Formula, Case, Method, Remark, IAO atomic charge of zirconium in the electronic ground state [e]
all-amorphous ZrO2-on-Al2O3 stack, Zr atom (bonded to 6 O at 2.02 to 2.24 Å; 2.1 Å from the defect's centre; 0.8 Å into the amorphous ZrO2 from the interface) at an O vacancy (charge +2; 1.9 Å into the amorphous ZrO2 from the interface) in a stack, HSE06, one small model of the interface; includes a wider rearrangement of the stack; atoms move off their sites; the defect has rebonded away from its first site, 1.69
orthorhombic Hf0.5Zr0.5O2(100) on amorphous SiO2, Zr atom (bonded to 1 H at 2.02 Å and 6 O at 2.15 to 2.33 Å; bonded to the added H; 1.5 Å into the orthorhombic Hf0.5Zr0.5O2 from the interface) at an O vacancy with added H (charge 0; spin moment 1 μB; 0.7 Å into the orthorhombic Hf0.5Zr0.5O2 from the interface) in a stack, HSE06, one small model of the interface; the alloy is an ordered stand-in, 1.25